Computed values

formula  space group  method  remark  structural energy difference relative to the P-4m2 form [meV atom⁻¹]
ZnCdTe2  R3m, no. 160  bond-order (force field)  -  11.37
AlTaO4  P2/c, no. 13  GGA-PBE  doubtful: it includes the strain energy of another functional's geometry  -200.8